Simulation summary

Crystal	Symmetry	System	Theory	Remark	Calculated band gap [eV]	measured
La2Zn3Sb4	P-43m	at 1 GPa	DFT-PBEsol	-	0.65	-
SnPbCd₂S₄	Cmmm, orthorhombic	-	DFT-PBE	-	0.00	-
AgSbTe2	P4/mmm	-	DFT-PBE	-	0.00	AgSbTe2 (rocksalt, Fm-3m): band gap 0.01 eV
ZrBaO₂	R3m, rhombohedral	uniaxially strained by -1% along [0001]	DFT-PBE	-	0.00	-
GeSi2N4	Pm	+0.75% biaxial strain in the (100) plane	DFT-r2SCAN	-	3.92	-
NaAgCr2F8	Immm	-	DFT-HSE06	-	3.63	-
Ga₃P₂As	P3m1, trigonal	at p = 2 GPa	HSE06@PBE	-	2.00	-
epsilon-FeSi	P2₁3, cubic	+1% (111) biaxial strain, out-of-plane dimension fixed	DFT-PBE	doubtful: the gap is so narrow that the bands may be crossed or inverted	0.14	unstrained FeSi (ε, B20, P213): band gap 0.06 eV